First-principles data

rev-vdW-DF2//r2SCAN+rVV10 gives the reaction F(g) → F(surface) on initially bare Ir(100), after adsorbing 10.2 F per nm² (1.18 nm² cell) (remark: r2SCAN+rVV10 missed its lab check) a mean reaction energy between zero coverage and this coverage of -3.73 eV. r2SCAN+rVV10//rev-vdW-DF2 predicts that the reaction RhF6* + H* → RhF5* + HF* on Si-terminated MnP-type RhSi(011) (axes b < a < c) precovered with 12.6 H per nm² (1.58 nm² of surface per periodic cell) (remark: the same calculation in rev-vdW-DF2 missed its lab check on clean surfaces' barriers; it may split as it lands; the layer rearranges into a higher form than its reference, and a lower one may exist; only an estimate, as no saddle converged) has a barrier height from the separately adsorbed reactants of 1.47 eV. HISS gives the nitrogen-vacancy–fluorine complex near the interface of Si3N4-capped polar GaN (1.4 Å from the N-face GaN (000-1) interface (interface 2) into the amorphous Si3N4) (remark: one site in one model; the same calculation in HSE06 missed its lab check) a thermodynamic charge-state transition energy (+2/0) from the valence band top of GaN of 2.19 eV. HSE06 on r2SCAN+rVV10 geometries predicts that magnesium and silicon co-doped AlN, hexagonal BN-like polymorph with planarity enforced, 8.33% and 8.33% of cation sites respectively (epitaxially strained to the (0001) plane of the wurtzite phase at 0% biaxial strain, single Al40Mg4Si4N48 SQS) (remark: not checked against measurements) has a relative energy with respect to the wurtzite film of 417.7 meV per formula unit. r2SCAN+rVV10 predicts that a surface O atom (bonded to 2 Hf, and to Ta of the adsorbate; 0.6 Å below the adsorbate-free surface's top heavy atom) beside the adsorbed product of the step O-H* + Ta(NMe2)5 → O-Ta(NMe2)4* + HNMe2 on (-111)-oriented monoclinic HfO2 after surface hydroxylation (2.3 × 10¹⁴ terminal and 2.3 × 10¹⁴ bridging OH groups/cm²) (adsorption density 0.76 nm⁻²) (remark: the product may have lower forms) has a shortest O–Hf bond length of 2.08 angstrom, a longest O–Hf bond length of 2.21 angstrom and an O–Ta bond length to the adsorbate of 1.97 angstrom. HISS gives an O vacancy near the interface of Al2O3 on In-terminated InAs(001) (1.1 Å into the amorphous Al2O3 from interface 2, the lower cation-terminated (001) face of InAs against Al2O3, at a site bonded to 2 Al + 1 In) (remark: one site in one model; shallow levels aren't counted; a lower structure may be missing) an equilibrium defect charge state across the full band gap of InAs of 2 e. DFT-HSE06 predicts that a single Sc atom adsorbed on a suspended 2H-MoTe2 monolayer (remark: the same atoms are lower as another defect; such values missed their lab check) has a (+/0) defect level above the top of the valence band of 0.88 eV, a (+/0) defect level below the bottom of the conduction band of 0.69 eV and an ε(+1/0) − E_vac of -4.33 eV. rev-vdW-DF2 predicts that the band of the Mo-Cl stretch of Cl bonded to Mo (one mode per cell) at the reacting site after the step O-MoCl4* + AlEt3 → O-MoEtCl3* + AlEt2Cl (earlier: MoCl5 binds at O-H and loses Cl as HCl) on Q³ α-cristobalite SiO2(101) surface (4.9 SiOH nm⁻²) (cell covering 1.6 square nanometres) (remark: not checked against measurements; the product may have lower forms; less sure, as it couples to atoms that were held) has a per-cell infrared absorption intensity for light polarized normal to the surface of 12 km/mol. r2SCAN+rVV10 on rev-vdW-DF2 geometries gives an ordered monolayer of the amine C4H11N (R-NH2 → RNH2*, R = butyl) on bare MgO(100) (remark: not checked against measurements; a small difference, which magnifies errors) a differential reaction energy per molecule from 3.25 to 3.79 molecules/nm² (negative = favorable) of -0.3 eV and a differential reaction energy per molecule from 3.79 to 4.55 molecules/nm² (negative = favorable) of -1.1 eV. DFT-PBEsol gives polar orthorhombic (Pca21) HfO2 with Eu on 18.8% of the cation sites and compensating vacancies on 4.69% of the O sites (zero external stress, random alloy modelled by one Hf26Eu6O61 SQS) (remark: not checked against measurements; the polar phase is strongly distorted; a more distorted form of the stress-free polar phase is lower) a mean optical dielectric constant of 4.96. DD-PBE0 on HSE06 geometries gives B on Ga's site next to Fe on Ga's site in wurtzite GaN (space group P63mc) (charge +1, spin 3, about C1 symmetry, nucleus: Ga with 4 N at 1.94 to 1.96 Å, 3.18 Å from the atom with the most spin) (remark: a state with opposed spins is lower; not HSE06's ground state) a ⁶⁹Ga quadrupole coupling constant of 5.74 MHz and an integrated spin magnetization in the atom's Voronoi volume of 0.010 electrons. r2SCAN+rVV10//rev-vdW-DF2 predicts that the reaction H2* + Cl* → HCl* + H* on Si-terminated tetragonal MoSi2(112) precovered with 8.1 Cl per nm² (1.24 nm² of surface per periodic cell) (remark: not checked against measurements; the surface itself rearranges; the layer rearranges into a lower form than its reference; the layer has a lower arrangement that the search missed; may include a further rebuilding of the surface) has a surface reaction energy ΔE, each adsorbate in its own cell of -0.11 eV. DFT-HSE06 gives an O atom (bonded to 2 Si at 1.63 Å with an angle of 169°; 4.6 Å from the defect's centre; 0.2 Å into the Si from the Si/SiO2 interface at the channel's lower face) at an O vacancy (charge 0; 2.3 Å into the amorphous SiO2 from the SiO2/Hf0.5Zr0.5O2 interface nearest the channel's lower face) in a stack of Hf0.5Zr0.5O2/SiO2/(001) Si heterostructure (remark: one small model of the interface; includes a wider rearrangement of the stack) an oxygen partial atomic charge (IAO scheme, ground state) of -0.92 e. r2SCAN with HSE06 band edges gives Mn on Al's site in YAl3N4 (space group Cm) (an ordered alloy, on the 2a site with 4 N neighbours at a mean 1.95 Å) (remark: a further charge may be stable; this method missed its lab check) a most positive thermodynamically stable charge state of 3 e and a lowest value of q among the stable charge states of -1 e. r2SCAN molecular dynamics gives the recoil ejection of Ru from the surface of clean Ru(0001) + 7.9 O/nm² (0 K, 0.76 nm² cell, one trajectory: Ru kicked outward along the normal with 11.2 eV, 9 Ru-Ru and 2 Ru-O bonds to the surface, 1.16 Å below the topmost atom) a normal translational energy E_n of Ru at time 118.82 fs of 1.34 eV, a normal translational energy E_n of Ru at time 154.82 fs of 0.63 eV and a normal translational energy E_n of Ru at time 208.81 fs of 0.36 eV. DFT-HSE06 gives substitutional hafnium on the aluminum site complexed with substitutional yttrium on the aluminum site in α-Al2O3 (space group R-3c) (charge 0, spin 1/2, about C3 symmetry, nucleus: Al with 6 O at 1.82 to 1.99 Å, 2.9 Å from the atom with the most spin, mean of 3 alike) (remark: the isotropic part lacks core polarization) a smallest-magnitude principal component of A(²⁷Al) of 6.02 MHz, an intermediate-magnitude principal component of A(²⁷Al) of 6.24 MHz and a principal ²⁷Al hyperfine coupling of largest magnitude of 7.44 MHz. rev-vdW-DF2 predicts that Co(acac)2 adsorbed on Si-terminated CoSi2(111) precovered with 8.1 H per nm² (1.49 nm² cell, acac: acetylacetonate) (remark: the layer has a lower arrangement that the search missed) has a Bader net charge Q_ads of -1.55 e, a change in surface work function after adsorption of -0.63 eV and a highest harmonic wavenumber of the adsorbate of 3046 1/cm. PBEsol on r2SCAN+rVV10 geometries gives a shorted capacitor of wurtzite AlN (0001) between Pt(111) electrodes (8 cation planes thick, fcc Pt strained to fit the film, abrupt single-domain model, with 1/3 H added for each outermost cation at its top interface) (remark: not checked against measurements; an electrode reconstructed) a shift in the average of the top and bottom electron barriers on switching the polarization from down to up of 0.00 eV and a [E(P↑) − E(P↓)]/A of 0.50 J/m2. harmonic transition-state theory on rev-vdW-DF2 predicts that the reaction Al(EtCp)(CH3)2* → Al(CH3)2* + (EtCp)* on Al/Ru-terminated RuAl(110) (remark: this method missed its lab check on barriers; an adsorbate's ring lies on the surface, and has nearly left its metal; further bonds break past the saddle) has a log₁₀ of the forward rate constant k_f (s⁻¹) at 200 °C of 12.4, a log₁₀ of the forward rate constant k_f (s⁻¹) at 300 °C of 12.7 and a log₁₀ of the forward rate constant k_f (s⁻¹) at 400 °C of 12.9. DFT-r2SCAN predicts that Si-site W impurity at the Frank partial bounding an extrinsic stacking fault in Si (space group Fd-3m) (Burgers vector 1/3⟨111⟩, line along ⟨110⟩, fault plane (111), core structure: 5/7 ring, with every atom fourfold, one defect per 15.4 Å of line) has a nearest-neighbor distance of W at the dislocation core, charge state 0 of 2.36 angstrom, a net atomic charge of W at the dislocation core from Löwdin population analysis, charge state 0 of 0.28 e, a distance of the lowest-energy site from the dislocation core centre, charge state 0 of 2.5 angstrom and a ΔV/V (Voronoi) of its most favorable site in the clean core (q = 0) of 4.7 %. B3LYP-D4/C-PCM gives the transition state of the first step of aqueous silicon–nitrogen bond cleavage by H3PO4 in the silicon nitride model compound Si(OH)3–NH2 (6 further explicit waters, etchant at 1 mol/L, associative path; at this point: Si-O forms) (remark: the vibrations don't confirm a saddle) a Si–N_LG distance (LG: leaving group) of 1.866 angstrom, a magnitude of the imaginary frequency ν‡ of 27 1/cm, a length of the partially formed Si-O bond of 2.451 angstrom and an angle of the bond being formed to the leaving-group bond of 174 °. rev-vdW-DF2 predicts that the conversion of MoNBr2* and H* to MoNBr* and HBr* on the mixed Mo–N termination of β-Mo2N(001) (remark: this method puts whole depositions too far uphill) has a surface reaction energy ΔE, each adsorbate in its own cell of 1.74 eV. r2SCAN+rVV10//rev-vdW-DF2 predicts that the reaction Ni(iPr-dad)2* → Ni(iPr-dad)* + iPr-dad* on Al/Ni-terminated NiAl(110) precovered with 1.8 CH3CH(CH2)CH3 per nm² (1.64 nm² cell, iPr-dad: 1,4-diisopropyl-1,4-diazabutadiene) (remark: the same calculation in rev-vdW-DF2 missed its lab check on clean surfaces' barriers; DFT didn't follow the whole path) has an activation barrier relative to the adsorbed reactant of 0.64 eV. r2SCAN+rVV10 gives Sr/Ta co-doped tetragonal Hf0.5Zr0.5O2 (P42/nmc) with 3.12% Sr and 6.25% Ta on the cation sites (zero external stress, random alloy modelled by one Zr15Hf14Ta2SrO64 SQS) (remark: not checked against measurements; the tetragonal cell is distorted, and is tetragonal only on average) a calculated E_g (counting any defect levels) of 4.17 eV. rev-vdW-DF2 predicts that CH3NCH2 adsorbed on Al-terminated Ni2Al3(10-11) (remark: this method missed its lab check) has a chemisorption or physisorption energy (negative if bound) of -2.53 eV and a formation energy relative to CH4(g), NH3(g) and H2(g) of 0.58 eV. r2SCAN+rVV10 predicts that Ga-doped antipolar orthorhombic Pbca Hf0.75Zr0.25O2 with 6.25% Ga on the cation sites and 1.56% charge-compensating O vacancies on the O sites (zero external stress, random alloy modelled by one Hf23Zr7Ga2O63 SQS) (remark: not checked against measurements) has a ΔE vs. Pca2_1 of -6.7 meV per formula unit. RPBE//r2SCAN+rVV10 predicts that the reaction O-H* + ZnEt2 → O-ZnEt* + C2H6 (first ligand exchange) on hydroxylated m-ZrO2(-111) (2.3 terminal OH, 2.3 bridging OH and 2.3 H2O per nm²) (cell cross-section 1.33 nm² parallel to the surface) (remark: r2SCAN+rVV10 missed its lab check on barriers; other bonds change too) has an activation barrier from the adsorbed state of 0.32 eV, a saddle-point energy relative to the separated reactants of 1.34 eV, an energy barrier of the reverse surface reaction, from adsorbed products of 1.34 eV and an energetic span of the reaction path, desorption included (largest rise from any state to a later one) of 1.34 eV. DFT-HSE06 gives substitutional germanium on the zinc site in ZnSe (ground-state configuration in each charge state) (remark: not checked against measurements) a relaxation volume ΔV_rel of the +1 charge state, Fermi energy at the valence band edge of 11.7 Å^3, a relaxation volume in charge state +1 with the Fermi level at the conduction band minimum of 23.2 Å^3, a biaxial strain coefficient of the formation energy ((001) plane, tensile strain positive) in charge state +1, Fermi energy at the valence-band maximum of -38 meV/% and a strain derivative of the defect formation energy under uniaxial tension along [110], charge state +1, Fermi level at the VBM of -19 meV/%. r2SCAN+rVV10 gives the etch step (*Ge)(*GeF)GeF2 + H(g) → (*GeF)GeHF2 + *Ge• (H• breaking the Ge-Ge back bond; once the site has reacted with 1 F2) on F-terminated Ge(110) with one F per top-layer Ge atom (simulation cell with a 1.36 nm² cross-section parallel to the surface) (remark: not checked against measurements) a product energy with respect to the separated reactants of -1.95 eV. HSE06 on r2SCAN+rVV10 geometries gives bilayer ZnI2 with CdI2-type layers stacked antiparallel in AbC AcB order (stacking listed bottom to top, anions in uppercase) (remark: not checked against measurements) a VBM energy at 0.22 of the Γ→M path referenced to the vacuum level above of -6.653 eV, a proportion of the valence-band-edge state localised in layer 1 from the bottom of 54 %, a proportion of the valence-band-edge state localised in layer 2 from the bottom of 46 %, a CBM at M vs. vacuum (top surface) of -3.786 eV, a proportion of the conduction-band-edge state localised in layer 1 from the bottom of 42 % and a proportion of the conduction-band-edge state localised in layer 2 from the bottom of 58 %. r2SCAN+rVV10 with HSE06 band edges predicts that interstitial palladium in alpha-Bi2Se3 (atoms exchanged with reservoirs of the pure elements) (remark: a lower state may be missing; not checked against measurements) has a formation energy ΔE_f with the Fermi level at the center of the bandgap of 0.54 eV and an energetically most favorable charge state, Fermi level halfway between VBM and CBM of 1 e. RPBE on r2SCAN geometries predicts that substitutional tantalum on the nickel site in Ni3Si (space group Pm-3m) (rich limits from the elemental reference phases or the onset of spontaneous vacancy formation, neglecting secondary compound phases) (remark: not checked against measurements) has a dissolution energy of Ta from bulk Ta (Ni-rich) of 0.88 eV and a dissolution energy of Ta from bulk Ta (Si-rich) of 0.31 eV.